Computed values

crystal, symmetry, system, method, remark, result
gas-phase electron-impact dissociative ionization FeI(CO) + e⁻ → CO⁺ + FeI + 2e⁻, -, -, ωB97M-V//ωB97X-D3(BJ), not checked against measurements; a ground state's spin is unsure, thermochemical onset at 0 K 15.91 eV
InGaZnO4 with an amorphous structure, -, "H atom (neighbours Ga at 1.77 Å (which has 3 O), In at 2.06 Å (5 O), In at 2.07 Å (5 O); nearest O at 2.44 and 2.69 Å; H at 2.27 Å) at an O vacancy holding two H (charge 0; as two H on metals; the missing O was bonded to 3 In and 1 Ga; nearest metals Ga at 1.7 Å, In at 2.1 Å, In at 2.3 Å, In at 2.6 Å and Zn at 3.4 Å)", r2SCAN meta-GGA, "such values missed their lab check, which had only other elements; a learned potential made the glass; the sign means little, as η is near 1", ²H quadrupolar coupling constant (C_Q) 0.036 MHz; η (EFG) 0.91
BeO, P63mc, "I2 stacking fault on (0001), under 3% compressive strain along the plane's normal, counting the work against that constant stress, repeated every 51 Å", HSE06 on r²SCAN geometries, not checked against measurements, calculated BGN 0.405 eV; valence-band offset relative to the perfect crystal (positive when the edge is higher) 0.040 eV; ΔE_c relative to the perfect crystal (positive = higher in energy) -0.365 eV; calculated band gap of the perfect crystal 9.788 eV
α-cristobalite SiO2(101) with 4.9 single silanols per nm², -, "O atom (in BCl3HHfO2; bonded to B and Hf; accepting an H bond from O) of the adsorbed product of the step B-O-H* + HfCl4 → B-O-HfCl3* + HCl (earlier: BCl3 binds at O-H and loses Cl as HCl, then H2O replaces the grafted group's Cl with OH, releasing HCl (twice)), coverage 0.61 per nm²", r²SCAN ΔSCF on r²SCAN+rVV10 geometries, not checked against measurements; the product may have lower forms, "O 1s XPS peak shift in binding energy, referenced to O with 2 bonded H neighbours in H2O vapour -2.71 eV; O 1s CLS in the initial-state approximation, relative to O bonded to 2 H in an isolated H2O molecule 0.20 eV; core-hole screening part of the O 1s CLS relative to O coordinated to 2 H in an isolated H2O molecule -2.91 eV"
Al2O3/Al0.25Ga0.75N(0001) stack, -, Ga atom (bonded to 3 N at 1.97 to 2.01 Å; 1.9 Å from the defect's centre; 5.9 Å into the Al0.25Ga0.75N from the interface at the Ga face (0001) of Al0.25Ga0.75N) at an N vacancy (charge 0; spin moment 1 μB; 6.1 Å into the Al0.25Ga0.75N from the interface at the N face (000-1) of Al0.25Ga0.75N) in a stack, r²SCAN ΔSCF on HSE06 geometries, atoms' shifts narrowly missed their lab check; one small model of the interface; the glass has partly ordered; the mean of any spin-split line, Ga 2p CLS vs. the mean BE in the defect-free Al0.25Ga0.75N interior -0.42 eV
the aqueous cleavage of the Si-N bond of Si(NH2)2F-NHSiH3 (a cluster model of silicon nitride) by HF2⁻ with NH4⁺, -, "3 further explicit waters, etchant at 1 mol/L, its parts already together, associative path", ωB97M-V/C-PCM//B3LYP-D4, this method missed its lab check, "complexation free energy at 25 °C (reactant complex minus separated reactants) 39.4 kJ/mol; ΔG‡(TS1) vs. separated reactants (Si–F formation, 25 °C) 51.6 kJ/mol; G(first intermediate, adduct) − G(separated reactants) at 25 °C -19.7 kJ/mol; ΔG‡(TS2, H transfer) measured from the separated reactants at 25 °C 6.5 kJ/mol; G_rel of intermediate 2 (adduct, 25 °C, reference: reactants at infinite separation) -7.2 kJ/mol; free-energy change at 25 °C on going from the isolated reactants to the third transition state (formation of the Si-F bond) -1.9 kJ/mol"
Si, -, "H_{Si} center, q = +1, H relaxed into a vacancy–H_i-like complex, phonon–electron scattering omitted, n_def = 1 × 10^20 cm^-3", r²SCAN + T-matrix and Boltzmann transport, "this method missed its lab check on dopants that give free carriers; rough, as an atom is too loosely held to be harmonic", "κ_L (300 K, boundary MFP 20 nm) 12.2 W m⁻¹ K⁻¹; κ_L (300 K, boundary MFP 100 nm) 20.5 W m⁻¹ K⁻¹; κ_L (300 K, boundary MFP 1000 nm) 26.9 W m⁻¹ K⁻¹"
coherently strained W on Ti(0001), -, -, RPBE, the same calculation in r2SCAN+rVV10 missed its lab check on wetting; the slab's magnetism may be an artefact, "ΔE_f (ML 1) per atom vs. unstrained bulk metal, negative for wetting 0.70 eV; energy per atom to add ML 2, referenced to strain-free bulk metal 0.25 eV; energy per atom to add ML 3, referenced to strain-free bulk metal 0.38 eV; surface energy change Δγ at 1 ML, with the film metal referenced to its bulk 1.48 J/m^2; adsorption energy per atom of the first monolayer, free-atom reference (positive = exothermic) 6.95 eV; ΔE_bury per atom (first ML beneath one substrate layer) -0.45 eV"
"the third transition state in the aqueous cleavage of the Si-C bond of Si(OH)3-C≡CH (a cluster model of a low-k film, as made or after a plasma) by HF2⁻", -, "3 further explicit waters, etchant at 1 mol/L, associative path; at this point: 2 H transfers", ωB97M-V/SMD//B3LYP-D4, -, IAO partial charge of the central Si 1.99 e; leaving-carbon IAO charge -0.47 e
SiIOC(CH3)(CHC(CH3)(O)) adsorption on Si-terminated NiSi2(111), -, -, r²SCAN+rVV10//rev-vdW-DF2, the same calculation in rev-vdW-DF2 missed its lab check, "formation energy with respect to gaseous CH4, H2O, SiH4, HI and H2 2.76 eV"
NiSi, Pnma, "free-standing 0.84 nm thick (001) film, 12 atomic layers, both faces Si-terminated and cut 0.59 Å above the next Ni layer, 300 K, current along [100]", PBEsol on rescaled r²SCAN geometries, not checked against measurements; a slightly lower magnetic state may exist, Sharvin conductance per width G_Sh/W at a Fermi-level offset of -0.2 eV 4.43 G₀/nm; Sharvin conductance per width G_Sh/W at a Fermi-level offset of -0.1 eV 4.72 G₀/nm; Sharvin conductance per width G_Sh/W at a Fermi-level offset of +0.1 eV 6.21 G₀/nm; Sharvin conductance per width G_Sh/W at a Fermi-level offset of +0.2 eV 6.78 G₀/nm
substitutional S at a site 5.4 Å below the Cu(100) surface, -, -, rev-vdW-DF2, this method missed its lab check on pure metals, "substitutional formation energy E_f (μ_S from gaseous H2S minus H2, μ_Cu from bulk solid Cu) 0.48 eV"
Al_5 cluster on the clean α-Al2O3(0001) surface, -, "best structure from the search, no reaction with the substrate", r²SCAN+rVV10, this method missed its lab check, "average adatom–adatom binding energy per atom of the cluster, isolated-adatom reference (positive = attractive) 0.41 eV; energy to remove one atom from the cluster as an isolated adatom 0.88 eV; ΔE per atom relative to bulk metal 0.44 eV; E_b/n relative to isolated gas-phase atoms (positive = bound) 3.29 eV; reaction energy for dissociation into adsorbed fragments of 3 and 2 atoms 1.66 eV"
C at the Σ19 (116)[1-10] STGB in bcc Mo, -, solute coverage of one atom per 0.61 nm², r2SCAN meta-GGA, not checked against measurements, "solute segregation energy at the fracture surface, lowest-energy site of both surfaces, relative to an interstitial site in bulk Mo (negative means attraction to the surface) -2.70 eV"
Si(110) substrate with a SiO2 interfacial layer (IL) under HfO2, -, "interface 4, the lower (110) face of Si against SiO2", r2SCAN meta-GGA, one small model of the interface; the same calculation in HSE06 missed its lab check, "VBO, Si relative to a-SiO2, E_v(Si) − E_v(a-SiO2) 3.01 eV; electron barrier height from the Si CBM to the amorphous SiO2 CBM 2.59 eV"
"homoepitaxial Ru adatom at the A step of Ru(0001) (square microfacet, Bi in every third edge site)", -, -, transition-state theory on r²SCAN+rVV10 with PBEsol's prefactor, "this method missed its lab check on barriers; the adatom is metastable, as it's lower once it enters or rearranges the surface; functionals disagree on its spin; the slab's magnetism may be an artefact; the added element's arrangement is assumed", Γ_hop per path on the terrace at 25 °C 6700 s⁻¹; Γ_hop per path on the terrace at 100 °C 370000 s⁻¹; Γ_hop per path on the terrace at 250 °C 3.6e+07 s⁻¹; Γ_hop per path on the terrace at 400 °C 4.5e+08 s⁻¹
electron-induced loss of a singly charged hydrogen cation from gas-phase HfH3 leaving neutral HfH2 and 2 free electrons, -, -, CCSD(T)//ωB97X-D3(BJ), not checked against measurements, thermochemical onset at 0 K 16.73 eV
(0001) LaF3, -, "reaction La* + 3 F* + HCOOH(g) → La vacancy + LaF2(HCOO)(g) + HF(g) at a top La atom (originally bonded to 9 F), 1.33 nm² surface cell", ωB97M-V//r²SCAN+rVV10, r2SCAN+rVV10 missed its lab check on which materials etch, overall reaction energy per removed atom 6.27 eV
amorphous In-Zn oxide (In:Zn = 1:5), -, "O atom (bonded to 4 Zn; 3.42 Å from the defect) at an O vacancy holding two H (charge +2; as one H on metal and a hydroxyl; the missing O was bonded to 1 In and 3 Zn; nearest metals Zn at 1.9 Å, Zn at 2.2 Å, In at 2.3 Å, Zn at 2.8 Å and Zn at 3.1 Å)", HSE06 on r²SCAN geometries, such values missed their lab check; a learned potential made the glass, ¹⁷O quadrupolar coupling constant C_Q -2.23 MHz
an intermediate of the gas-phase protolysis Rh(CH2CHCH2)(CO)2 + HI → RhI(CO)2 + CH3CHCH2, -, "singlet, whose only reacting bonds are the old Rh-C and the new Rh-I", ωB97X-D3(BJ), -, H-C bond distance (bond that forms during the reaction) 2.50 Å; hydrogen-carbon bond order from Mayer analysis for the bond that the reaction forms 0.03
cyclo[CH2CH2CH2CH2CH2] adsorbed on Si-terminated tetragonal MoSi2(112), -, -, rev-vdW-DF2, -, max. C-C bond length (adsorbate) 1.55 Å
NH(a) → H(a) + N(a) dissociation step on the Co/Si-terminated CoSi2(110) facet, -, -, r²SCAN+rVV10//rev-vdW-DF2, the same calculation in rev-vdW-DF2 missed its lab check, energy barrier for the surface reaction from the adsorbed initial state 1.75 eV
a shorted capacitor of wurtzite Al0.75Sc0.25N (0001) between Ta-ended TaC(111) electrodes, -, "8 cation planes thick, ordered alloy with zigzag chains of the rarer cation, rock-salt TaC strained to fit the film, abrupt single-domain model", PBEsol on r²SCAN+rVV10 geometries, not checked against measurements, out-of-plane internal field E_int in the film (positive if parallel to the polarization) -4.8 MV/cm
isolated neutral P–Hg diatomic system, -, "sign convention: + for a positive Hg end, state: lowest found", scalar-relativistic r²SCAN, -, permanent dipole moment (PDM) at R = 0.6 Å 2.72 D; permanent dipole moment (PDM) at R = 0.7 Å -1.00 D; permanent dipole moment (PDM) at R = 0.8 Å 1.37 D; permanent dipole moment (PDM) at R = 0.9 Å 1.43 D; permanent dipole moment (PDM) at R = 1 Å -0.03 D; permanent dipole moment (PDM) at R = 1.1 Å 0.52 D